Calculated properties

compound; space group; theory; modulus of elasticity in shear [GPa]; Young's modulus [GPa]
hexagonal TiRe3N6; P63/mcm; r2SCAN meta-GGA; 142; 355